Simulation summary

La2Cu2O5 (Pbam), (010) surface, 10.4 Å film by r2SCAN meta-GGA → E$_{vac}$ − E$_{F}$ 4.04 eV
orthorhombic Cu$_{5}$Ge (Cmmm), (100) facet, slab thickness = 3.6 Å by HSE06 hybrid DFT → E$_{vac}$ − E$_{F}$ 4.30 eV